* tetragonal Ta3ZrGe4Te4 (space group I4mm): rVV10 volume per atom 23.3 A^3/atom